According to r2SCAN meta-GGA, the Rh$_{4}$Pt$_{5}$Zn (110) surface [P4/mmm, No. 123] (7.7 Å thick film) has a surface energy per unit area of 2.23 J/m^2.

According to DFT (PBEsol), the CaAg$_{3}$Ga$_{3}$ (010) surface [P2$_{1}$/m, No. 11] (6.5 Å thick film) has a surface energy per unit area of 0.89 J/m^2.

At the r2SCAN+SOC level, the BeZn$_{2}$SeTe$_{2}$ (11-20) surface [P3m1, No. 156] (8.2 Å thick film) (remark: doubtful: it includes the strain energy of another functional's geometry) shows a surface energy per unit area of 0.32 J/m^2.

At the EAM (force field) level, the (100) surface of ZrCoPt2 [I4/mmm] (7.8 Å film) shows a surface energy per unit area of 2.09 J/m^2.

According to WC, the Pd$_{2}$AuZn (110) surface [Fm-3m, No. 225] (4.4 Å thick film) (remark: doubtful: it includes the strain energy of another functional's geometry) has a surface energy per unit area of 1.55 J/m^2.

According to WC, the (10-10) surface of RuIr [P-3m1] (9.4 Å film) (remark: doubtful: it includes the strain energy of another functional's geometry) has a surface energy per unit area of 3.18 J/m^2.

According to PET-MAD-S 1.6 (machine-learned potential), the Ag$_{5}$Al (010) surface [Cmmm, No. 65] (6.0 Å thick film) has a surface energy per unit area of 1.03 J/m^2.

According to rev-vdW-DF2, the (100) surface of Rh2Sb [Pnma] (5.7 Å film) (remark: doubtful: it includes the strain energy of another functional's geometry) has a surface energy per unit area of 0.47 J/m^2.

According to r2SCAN meta-GGA, the (11-20) surface of Ti4InSbN2 [P-6m2] (7.9 Å film) has a surface energy per unit area of 1.51 J/m^2.

According to BEEF-vdW, the (001) surface plane of LiCdBO$_{3}$ (lithium cadmium borate) [P-1, No. 2] (16.5 Å thick film) (remark: doubtful: it includes the strain energy of another functional's geometry) has a surface energy per unit area of 0.35 J/m^2.

According to r2SCAN meta-GGA, the (100) surface of MnFeHfSi2 [I-4m2] (3.7 Å film) (remark: doubtful: it includes the strain energy of another functional's geometry) has a surface energy per unit area of 2.25 J/m^2.

According to r2SCAN meta-GGA, the Y$_{2}$NiGe (010) surface [P2$_{1}$/m, No. 11] (4.1 Å thick film) has a surface energy per unit area of 1.32 J/m^2.

According to HSEsol, the (10-11) surface of Ti2Ta [P6/mmm] (4.5 Å film) (remark: doubtful: it includes the strain energy of another functional's geometry) has a surface energy per unit area of 2.38 J/m^2.

According to DFT (PBEsol), the SrAuAg$_{2}$ (11-20) surface [R3m, No. 160] (7.0 Å thick film) has a surface energy per unit area of 0.83 J/m^2.

At the r2SCAN meta-GGA level, the Ta$_{4}$MoCr (110) surface [P4/mmm, No. 123] (6.7 Å thick film) shows a surface energy per unit area of 2.83 J/m^2.

At the DFT (PBEsol) level, the YNbN$_{2}$O (010) surface [Pmc2$_{1}$, No. 26] (6.2 Å thick film) shows a surface energy per unit area of 0.71 J/m^2.

According to PET-OMAD-S (machine-learned potential), the MgHg$_{4}$STe$_{4}$ (100) surface [I-4m2, No. 119] (4.5 Å thick film) has a surface energy per unit area of 0.17 J/m^2.

At the HSE06 hybrid DFT level, the Li$_{4}$OBr$_{2}$ (100) surface [I4/mmm, No. 139] (7.8 Å thick film) shows a surface energy per unit area of 0.34 J/m^2.

At the HSE06 hybrid DFT level, the Sc$_{2}$Fe$_{3}$Cu (10-10) surface [P6$_{3}$/mmc, No. 194] (4.2 Å thick film) (remark: doubtful: it includes the strain energy of another functional's geometry) shows a surface energy per unit area of 1.51 J/m^2.

At the DFT (PBEsol) level, the Pd$_{5}$Cu$_{4}$ (110) surface [I4/mmm, No. 139] (5.7 Å thick film) shows a surface energy per unit area of 1.83 J/m^2.

At the HSE06 hybrid DFT level, the Pt$_{7}$Ag$_{5}$ (001) surface [C2/m, No. 12] (13.7 Å thick film) (remark: doubtful: it includes the strain energy of another functional's geometry) shows a surface energy per unit area of 1.27 J/m^2.

According to DFT-LDA, the (100) surface of BaMg2AgSi [I4mm] (4.5 Å film) (remark: doubtful: it includes the strain energy of another functional's geometry) has a surface energy per unit area of 0.83 J/m^2.

At the DFT (PBEsol) level, the (0001) surface of VCo2Ni [R-3m] (6.0 Å film) (remark: doubtful) shows a surface energy per unit area of 3.15 J/m^2.

According to DFT (PBEsol), the (010) surface of Ca2Pd2Ge [C2/c] (11.2 Å film) has a surface energy per unit area of 1.08 J/m^2.

At the optB88-vdW level, the YPd$_{2}$Zn$_{4}$ (100) surface [P4$_{2}$/mnm, No. 136] (11.0 Å thick film) (remark: doubtful: it includes the strain energy of another functional's geometry) shows a surface energy per unit area of 1.50 J/m^2.

According to WC, the (111) surface plane of Te (tellurium) [Pm-3m, No. 221] (9.1 Å thick film) (remark: doubtful: it includes the strain energy of another functional's geometry) has a surface energy per unit area of 0.44 J/m^2.

According to SevenNet-l3i5 (machine-learned potential), the Hf$_{2}$WGa$_{2}$ (100) surface [P4/mbm, No. 127] (3.4 Å thick film) has a surface energy per unit area of 1.98 J/m^2.

At the DFT (PBEsol) level, the YbCuAs$_{2}$ (100) surface [P4/nmm, No. 129] (5.8 Å thick film) shows a surface energy per unit area of 1.30 J/m^2.

According to DFT (PBEsol), the Fe$_{5}$AlSi$_{4}$ (101) surface [P4/mmm, No. 123] (10.8 Å thick film) has a surface energy per unit area of 3.19 J/m^2.

At the DFT (PBEsol) level, the ordered Cd$_{0.75}$Hg$_{0.25}$Se (110) surface [Pmc2$_{1}$, No. 26] (11.3 Å thick film) shows a surface energy per unit area of 0.26 J/m^2.

According to DFT (PBEsol), the HfPt$_{2}$ (100) surface [I4/mmm, No. 139] (8.6 Å thick film) has a surface energy per unit area of 2.32 J/m^2.

At the r2SCAN meta-GGA level, the ScPd$_{2}$In$_{2}$ (10-10) surface [P-3m1, No. 164] (11.8 Å thick film) shows a surface energy per unit area of 1.43 J/m^2.